HSE06 gives Al₂CaO₄ [P2₁/m] (biaxially strained by +1.6% in the (001) plane, cell otherwise fixed) a calculated smallest direct gap of 6.789 eV, an energy relative to the unstrained cell of 7.110 meV/atom and a mean in-plane stress, positive in tension of 6.673 GPa.
PET-OMat-S (machine-learned potential) predicts that Co₃Ni [Pm3̄m] has a lowest optical phonon at the zone centre (negative if imaginary) of 175.3 cm⁻¹.
PBEsol predicts that Mn₄NiPt₃ [P4/mmm] has a density of states within about 0.2 eV of the Fermi level of 0.598 states/eV per atom, a spin polarisation near the Fermi level of -18.03 %, a shear modulus (Hill average) of 72.71 GPa, a Young's modulus (Hill average) of 192.1 GPa, an elastic constant C11 of 250.6 GPa and an elastic constant C12 of 108.6 GPa.
BEEF-vdW gives KGaGe [P63/mmc] a transverse speed of sound in a polycrystal of 2.327 km/s and an elastic Debye temperature of 245.8 K.
DD-r2SCANH predicts that ordered Mg₀.₂₅Cd₀.₇₅Se [P4̄3m] (in the unit cell of MgCd₃S₄) has a calculated smallest direct gap of 2.954 eV.
HSE06 predicts that Al₂B₄Hf₃ [R32] has a calculated band gap of 0.0 eV.
HSE06 gives NaBiOTe [P4/nmm] a mean electron effective mass of 0.19 electron masses.
r²SCAN predicts that Sc2ZnAl [P4/mmm] (+1% biaxial strain in the (110) plane) has a density of states within about 0.2 eV of the Fermi level of 0.577 states/eV per atom, a mean Fermi velocity of 3.846 10⁵ m/s, an energy relative to the unstrained cell of 2.323 meV/atom and a mean in-plane stress, positive in tension of 1.877 GPa.
r²SCAN gives LaO₂ [C2/m] a lowest optical phonon at the zone centre (negative if imaginary) of 102.6 cm⁻¹, a mean lattice thermal conductivity at 300 K of 8.939 W/(m K) and a mean lattice thermal conductivity at 300 K with a single isotope of each element of 8.941 W/(m K).
rigid-ion Morse (force field) gives MgO₃Si [R32] a lowest optical phonon at the zone centre (negative if imaginary) of 177.8 cm⁻¹.
PBEsol predicts that LaPtSb [P63/mmc] (remark: without LO-TO splitting) has a highest zone-center phonon frequency of 189 cm⁻¹.
r²SCAN gives ordered NaIn₀.₅Ga₀.₅Se₂ [I4̄] a lattice constant a of 6.695 Å, a lattice constant c of 10.14 Å, a density of 3.994 g/cm³ and a mean distance to the nearest neighbour of 2.554 Å.